r²SCAN+rVV10 predicts that Ta(NMe2)5 adsorbed on hydroxylated β-Ga2O3(010), with 5.8 terminal OH and 5.8 bridging OH per nm² (coverage 0.73 per nm², intact) has a length of the shortest O-H···N H-bond, measured from the surface H atom to the acceptor of 1.79 angstrom, a largest Ta-N bond length change upon adsorption of 0.081 angstrom and a largest C-N bond length change upon adsorption of 0.014 angstrom. r2SCAN predicts that a Zn atom (bonded to 4 O; 3.39 Å from the defect) at interstitial H (charge -1; as H on metal; nearest metals In at 1.8 Å, Ga at 2.0 Å, Zn at 2.0 Å, Ga at 2.8 Å and Ga at 3.1 Å) in a-In–Ga–Zn–O with cation ratio In:Ga:Zn = 3:2:1 (remark: not checked against measurements; a learned potential made the glass; usually not the lowest form at this charge; without the cell's charged background, about 0.2 eV higher per unit of positive charge; with the core hole its sign may differ) has a Zn 1s binding energy shift without final-state effects, relative to the Zn average in the defect-free film of 0.44 eV and an initial-state contribution to the Zn 1s binding energy shift, referenced to the same atom with no defect present of 0.23 eV. LAK on r²SCAN geometries gives a Ga atom (bonded to 4 O; 3.54 Å from the defect) at an O vacancy holding two H (charge +2; as one H on metal and a hydroxyl; the missing O was bonded to 2 In and 2 Ga; nearest metals Ga at 1.9 Å, Ga at 2.4 Å, In at 2.5 Å, In at 3.0 Å and In at 3.4 Å) in a-In–Ga–Zn–O with cation ratio In:Ga:Zn = 2:3:1 (remark: such values missed their lab check; a learned potential made the glass) a nuclear quadrupole coupling constant C_Q of ⁷¹Ga of -22.0 MHz. PBEsol predicts that the band of the bend of OH bonded to two Hf (the 4th highest in wavenumber of 7 such; one mode per cell) at the reacting site before the step O-H* + O-Hf(OH)3* → (O)2Hf(OH)2* + H2O (earlier: HfCl4 binds at O-H and loses Cl as HCl, then H2O replaces the grafted group's Cl with OH, releasing HCl (three times)) on hydroxylated (-111)-oriented monoclinic HfO2 surface with 2.3 × 10¹⁴ terminal and 2.3 × 10¹⁴ bridging OH per cm² (lateral cell size 1.3 nm²) (remark: such values missed their lab check in r2SCAN+rVV10) has a harmonic frequency ω of 731 cm-1. r2SCAN predicts that P on Si's site next to interstitial H in ZrSiO4 in I41/amd (in its lowest form at each charge) (remark: the pair may not be bound; not checked against measurements) has a trace of the relaxation volume tensor for q = +2, EF at the VBM of 1.3 Å³, an Ω_rel for q = +2 with EF at the conduction-band minimum of 10.1 Å³, a strain derivative of the defect formation energy, dE_f/dε, for biaxial tension in the (001) plane, q = +2, EF at the VBM of -64 meV/%, a minimum ∂E_form/∂ε over orientations, uniaxial tension along [100] with lateral relaxation, charge state +2, Fermi level at Ev of -60 meV/% and a max. dE_f/dε over orientations (uniaxial stress ∥ [100], tensile ε > 0, q = +2, EF = E_VBM) of -1 meV/%. HSE06 predicts that a Ta_Si center in zinc-blende Si0.5Ge0.5 (an ordered alloy, charge 0, spin 1/2, about D2d symmetry, nucleus: Ta with 4 Ge at 2.53 Å, part of the defect and with the most spin) (remark: transition-metal guests' couplings missed their lab check; much of the isotropic part may be the PAW potential's error; the PAW potential made test molecules' isotropic parts too large; the orbital term is left out, and may be large; the isotropic part lacks core polarization; in a test radical the isotropic part was over 25% off the all-electron value) has a principal ¹⁸¹Ta HFCC (lowest in magnitude) of -65.7 MHz, an A(¹⁸¹Ta) principal component (intermediate in magnitude) of -65.7 MHz and a ¹⁸¹Ta hyperfine tensor principal value of largest magnitude of -207 MHz. DD-RSH-CAM predicts that a B_S center in zinc-blende ZnS in F-43m, no. 216 (remark: this charge state isn't settled) has a B–S nearest-neighbour bond length for charge +3 of 1.84 angstrom, a distance of the B atom from the lattice site, charge +3 of 2.29 angstrom, a B–Zn nearest-neighbour bond length for charge 0 of 2.22 angstrom, a distance of the B atom from the lattice site, charge 0 of 0.01 angstrom, a B–Zn nearest-neighbour bond length for charge -1 of 2.08 angstrom and a distance of the B atom from the lattice site, charge -1 of 0.09 angstrom. PBEsol ΔSCF on r²SCAN+rVV10 geometries predicts that an F atom (bonded to Zn of the surface) of reacted ClF3 (split into ClF2 (on O and Zn) and F (on Zn)) on fluorinated hexagonal (wurtzite) ZnO(10-10) with a surface F density of 11.9 nm⁻² (adsorbed at a surface density of 0.75 × 10¹⁴ per cm²) (remark: its lab check passed, but had no case like this; the surface is metastable, as it has a lower form; other products may be lower) has a F 1s core ionization energy (relative to the vacuum level of the surface with no adsorbate, calibrated using one experimental peak) of 690.15 eV.